Within DFT-LDA, ZrNi2 (Fd-3m) is found to have a density of states N(E) averaged over approximately E_F ± 0.4 eV of 1.017 states/eV per atom. Within rev-vdW-DF2, a sheet of CrPS4 (C2/m) (2-layer slab) is found to have an E_vac − E_CBM of 5.3 eV. A (100)-oriented surface of CaNiZnP2 (I-4m2) (3.9 Å thick film) was studied in DFT (PBEsol), where its γ_surf equals 0.9 J m-2. Within WC, the (001) surface of Pd (Fm-3m) (9.7 Å film) is found to have a work function of 5.1 eV. When Pd (Fm-3m) is measured, the work function is 5.1 eV.